Q: What does r2SCAN give for a neutral O vacancy in GdTa3O9 in Pnma?
A: The vacancy-induced change in total magnetic moment is 0.00 μ_B.

Q: What does r²SCAN+rVV10 give for a (0001)-oriented surface of hexagonal K₂Ca₂Si₂O₇ in P6₃/mmc (remark: from the mean of two faces 1.0 eV apart; a learned potential puts a cut that couldn't be used 0.34 J/m² lower; the crystal distorts in a learned potential)?
A: The IE (semilocal DFT) is 5.64 eV and the CBM depth below vacuum (semi-local functional) is 2.49 eV.